Computed values

Crystal & Space group & System & Method & Result \\
\hline
Sc$_5$Sb (scandium antimonide) & Cmmm, orthorhombic & at a pressure of 1 GPa & MS-PBEl & density of states within about 0.2 eV of the Fermi level 1.486 states/eV per atom \\
TaZrCo4Mo2 & P-4m2 & - & r²SCAN-L & density of states within about 0.2 eV of the Fermi level 0.999 states/eV per atom \\
CoAuInSb (cobalt gold indium antimonide) & P2/m, monoclinic & - & r2SCAN & density of states within about 0.2 eV of the Fermi level 0.492 states/eV per atom \\
Au$_4$Pd$_4$Ge (gold palladium germanide) & I4/mmm, tetragonal & - & HSE06 & density of states within about 0.2 eV of the Fermi level 0.286 states/eV per atom \\
Sr-Ag-Zn compound SrAg$_4$Zn & P$\bar{6}$m2, hexagonal & under biaxial strain of +3% in the (0001) plane, other dimensions fixed & LDA & density of states within about 0.2 eV of the Fermi level 0.441 states/eV per atom; energy relative to the unstrained cell 17.86 meV/atom; mean in-plane stress, positive in tension 4.578 GPa \\
Gd$_3$Si$_2$ (gadolinium silicide) & P4/mbm, tetragonal & - & rev-vdW-DF2+U & density of states within about 0.2 eV of the Fermi level 0.811 states/eV per atom; spin polarisation near the Fermi level 16.98 %; largest spin moment on one atom 7.069 μB \\
Ni-Cu-Ga compound Ni$_5$CuGa$_4$ & P4/mmm, tetragonal & ε$_{biax}$ = -0.8% in the (001) plane & r2SCAN & density of states within about 0.2 eV of the Fermi level 0.453 states/eV per atom; mean in-plane stress, positive in tension -0.601 GPa \\
NbRe2S3Se3 & P3m1 & - & HSE06+D3(BJ) & density of states within about 0.2 eV of the Fermi level 0.471 states/eV per atom \\